Computed values

Ba3PbRuO6 (R-3c) by DFT-r2SCAN => density 7.28 g/cm³, energy above competing phases 39 meV/atom, cohesive energy 5.12 eV/atom
Cr3F10HLi13Mn2Si10 (P4mm) by DFT-r2SCAN (remark: the magnetic order is undecided) => magnetic moment 0.0 μB/atom
TiGaAl2 (I4/mmm) by r2SCAN, from the optical spectrum => plasma energy of the free electrons 4.59 eV
BBe2N (R-3m) by DFT-r2SCAN => magnetic moment 0.0 μB/atom
B2GeMo3Sc2 (I-42m) by DFT-r2SCAN => formation energy -0.5 eV/atom
Sc(C2H3O3N2)(OH)F (P-1) by DFT-HSE06 (remark: without LO-TO splitting) => highest zone-center phonon 3743 cm-1
Ga2Te3Tm (Immm) by DFT-r2SCAN => volume 29 Å³/atom
bismuth orthoniobate (C2/c) by a fit to the RPA's screening (on r2SCAN's bands) => inverse range of the screening 1.37 Å⁻¹
BBeMn2 (Amm2) by Meep, on r2SCAN => contrast of the mask's dense lines 95.2 %, mask's difference in best focus between two pitches 6.3 nm
PF3 (R3m) by DFT-HSE06 => calculated band gap 7.2 eV
CuAu-ordered GaAlN2 (P-4m2), temperature: 300, mass of: Al, mass: 69.7 by Boltzmann equation in r2SCAN, with Al's mass set to 69.7 => mean lattice thermal conductivity at 300 K by the Boltzmann equation in r2SCAN, with one element's mass changed 224.06 W/(m K), lattice thermal conductivity in its best direction at 300 K by the Boltzmann equation in r2SCAN, with one element's mass changed 229.23 W/(m K), lattice thermal conductivity in its worst direction at 300 K by the Boltzmann equation in r2SCAN, with one element's mass changed 213.70 W/(m K), ratio of the best direction's lattice thermal conductivity to the worst's at 300 K by the Boltzmann equation in r2SCAN, with one element's mass changed 1.07, mean lattice thermal conductivity with one isotope of each element at 300 K by the Boltzmann equation in r2SCAN, with one element's mass changed 282.00 W/(m K), mean width of the phonons, as a share of their frequency, at 300 K by the Boltzmann equation in r2SCAN, with one element's mass changed 0.18 %
tin(IV) oxide (Pnma), spin-restricted by PBE0 => calculated least direct gap 4.09 eV, density 6.31 g/cm³ [measured: SnO2 (P42/mnm): band gap 3.6 eV (n-type); SnO2 (cassiterite, P42/mnm): density 6.99 g/cm³ (pure material)]
HgBe5I12 (I222) by DFT-r2SCAN => electronic permittivity by r2SCAN 3.43
Li3P2Y (P-3m1) by DFT-HSE06 => complexity factor of the electrons in HSE06 4.4, electron mass in HSE06, in the lightest direction 0.30 mₑ, electron mass in HSE06, in the heaviest direction 0.47 mₑ, least vertical distance from the electrons' band to the next, near its edge, in HSE06 2.26 eV, assured complexity factor of the electrons in HSE06 4.4, assured density-of-states mass of the electrons in HSE06 0.91 mₑ
Na3Li2Cu3Ti4O12 (P-1) by r2SCAN+U => magnetic moment 0.0 μB/atom
LiCaBr3Cl2 (Pnma), gap: HSE06, wavelength: 589, thickness: 500 by an independent-particle absorption spectrum (r2SCAN, shifted to HSE06's gap) => calculated height of the onset of absorption above the band gap 0.03 eV, refractive index at 589 nm 2.38, birefringence at 589 nm 1.631